Computed values

[HSE06 hybrid DFT] interstitial B near the interface of amorphous Al2O3 on amorphous InGa3Zn2O8, 1.4 Å into the amorphous InGa3Zn2O8 from interface 2, bonded to 4 O at charge +3, bonded to 1 Ga + 2 O at charge +1 (remark: one site in one model; shallow levels aren't counted; includes a wider rearrangement of the stack; its depth differs with its charge): lowest-formation-energy charge state across the whole amorphous InGa₃Zn₂O₈ band gap = 3 e